DFT results

DFT (PBE) predicts that ZrNb2V3N6 (P3m1) (-1% uniaxial strain along [0001]) has a mean transverse strain ε$_{trans}$ of 0.226 %.
DFT (PBEsol) gives BaCdAsF (P4/nmm, tetragonal) (+1% uniaxial deformation along [001]) a mean transverse strain ε$_{trans}$ of -0.256 %.
DFT (PBEsol) gives ScTlSe$_2$ (R$\bar{3}$m, rhombohedral) (-3.6% uniaxial deformation along [0001]) a mean transverse strain ε$_{trans}$ of 1.195 %.
DFT (PBE) gives Nb2Zr2N3 (I4/mmm) (+3.6% uniaxial strain along [110]) a mean transverse strain ε$_{trans}$ of -0.984 %.
DFT (PBEsol) gives NaHF$_2$ (R$\bar{3}$m, rhombohedral) (-1.2% uniaxial deformation along [0001]) a mean transverse strain ε$_{trans}$ of 0.539 %.
DFT (PBE) gives Hf3NbFe8 (P3m1) (-0.8% uniaxial strain along [0001]) a mean transverse strain ε$_{trans}$ of 0.219 %.
DFT (PBE) gives YSc2In2N5 (R3m) (-0.75% uniaxial strain along [1-100]) a mean transverse strain ε$_{trans}$ of 0.183 %.
DFT (PBEsol) predicts that wurtzite AlP (+2% uniaxial deformation along [11$\bar{2}$0]) has a mean transverse strain ε$_{trans}$ of -0.537 %.
DFT (PBE) predicts that CdHg4S5 (I-4m2) (+3% uniaxial strain along [110]) has a mean transverse strain ε$_{trans}$ of -1.252 %.
rev-vdW-DF2 gives Cu$_2$WS$_2$Se$_2$ (P2, monoclinic) (+3% uniaxial deformation along [010]) (remark: doubtful) a mean transverse strain ε$_{trans}$ of -0.443 %.
DFT (PBEsol) gives TaNbN$_2$ (P$\bar{6}$, hexagonal) (+2% uniaxial deformation along [0001]) a mean transverse strain ε$_{trans}$ of -0.458 %.
DFT (PBEsol) predicts that Sc6GaC2Bi (P4/mmm) (+1% uniaxial strain along [001]) has a mean transverse strain ε$_{trans}$ of -0.139 %.
DFT (PBEsol) predicts that PtNi$_3$Al$_4$ (R3, rhombohedral) (-0.5% uniaxial deformation along [0001]) has a mean transverse strain ε$_{trans}$ of 0.164 %.
PBE+D3(BJ) gives 1T-NiTe2 (P-3m1) (-3% uniaxial strain along [0001]) a mean transverse strain ε$_{trans}$ of 0.827 %.
DFT (PBEsol) gives Sr$_2$FeCuO$_6$ (Fm$\bar{3}$m, cubic) (+1.2% uniaxial deformation along [111]) (remark: doubtful) a mean transverse strain ε$_{trans}$ of -0.337 %.
r2SCAN meta-GGA gives ZrMoCN (P3m1, trigonal) (-1.5% uniaxial deformation along [0001]) a mean transverse strain ε$_{trans}$ of 0.889 %.